First-principles data

Within HISS+SOC, Al3Pt3ZrHf2 in Amm2 (remark: doubtful: it includes the strain energy of another functional's geometry) is found to have a ΔH_mix relative to HfPtAl (P-62m) and ZrPtAl (P-62m) of 4.943 meV/atom.